Computed values

crystal; space group; method; result
Hf2FeCo; P4/mmm, No. 123; DFT-r2SCAN; formation energy -0.27 eV per atom
Rb2NbBr4Cl2; I4/mmm; r2SCAN+rVV10; me* 1.90 mₑ
K8PuO6; R-3, No. 148; r2SCAN+rVV10; Fermi-level density of states 0.097 per eV per atom
FrSbO3; R-3; r2SCAN+rVV10; valence-band separation Ev1 − Ev2 0.00 eV
Ti2AgZn3; P4/mmm; DFT-r2SCAN; "ε″ (interband, 0.5 eV) 60; ε″ (interband, 0.75 eV) 39; ε″ (interband, 1 eV) 33; ε″ (interband, 1.25 eV) 29; ε″ (interband, 1.5 eV) 27; ε″ (interband, 2 eV) 17"
Ag3Zn2Al; P4/mmm, No. 123; DFT-r2SCAN; "Ag 4d orbital occupancy per atom 9.8; silver 4d band centre (filled states only, Fermi level at zero) -5.79 eV; Zn 3d orbital occupancy per atom 10; zinc 3d band centre (filled states only, Fermi level at zero) -7.97 eV; Al 3p orbital occupancy per atom 2.7; aluminum 3p band centre (filled states only, Fermi level at zero) -4.15 eV"
ScPd2Al2; C2/m, No. 12; DFT-r2SCAN; bulk elastic modulus 115 GPa
SrBi2IrO6; P21/c, No. 14; DFT-r2SCAN; "average net Bader charge per Sr atom 1.62 e; average net Bader charge per Bi atom 1.83 e; average net Bader charge per Ir atom 1.78 e; average net Bader charge per O atom -1.18 e"